DFT results

| crystal | case | theory | remark | result |
|---|---|---|---|---|
| oxygen vacancy near the a-Al2O3/β-Ga2O3(-201) interface | at a depth of 5.0 Å in amorphous Al2O3 from interface 1, 3-fold coordinated by Al | DFT-r2SCAN | one site in one model; one charge is only metastable; a lower structure may be missing; the same calculation in HSE06 missed its lab check | (+2/+1) charge-state transition level above the valence-band edge of β-Ga2O3 4.10 eV; (+2/0) charge-state transition level above the valence-band edge of β-Ga2O3 3.70 eV |
| an O vacancy near the interface of amorphous SiO2 on β-Ga2O3(-201) | 5.7 Å into the amorphous SiO2 from interface 1, at a site bonded to 2 Si | DFT-r2SCAN | one site in one model; not converged with the cell's size; the same calculation in HSE06 missed its lab check | (+2/0) charge-state transition level above the valence-band edge of β-Ga2O3 0.94 eV |